## monoclinic barium lead magnesium fluoride (BaPbMg3F10) (C2/m, no. 12)
DFT (r2SCAN) results
net magnetization: 0.00 μB per atom

## hexagonal zirconium cobalt antimonide (ZrCoSb) (P-62m, no. 189)
DFT (r2SCAN) results
net magnetization: 0.00 μB per atom

## cubic molybdenum iridium germanide (Mo6IrGe) (Pm-3, no. 200)
DFT (r2SCAN) results
net magnetization: 0.00 μB per atom

## MoTc3Rh2Si6 (P3)
DFT (r2SCAN) results
net magnetization: 0.00 μB per atom

## orthorhombic ordered HgSe0.5S0.5 (Cmmm, no. 65)
DFT (r2SCAN) results
net magnetization: 0.00 μB per atom

## tetragonal Cu2AlGe2Si2BAs8 (P-4, no. 81)
hybrid DFT (HSE06) results
net magnetization: 0.00 μB per atom

## alpha-NaAlO2
DFT (r2SCAN) results
net magnetization: 0.00 μB per atom

## monoclinic mercury molybdenum oxide (Hg2MoO4) (P21/c, no. 14)
hybrid DFT (HSE06) results
net magnetization: 0.00 μB per atom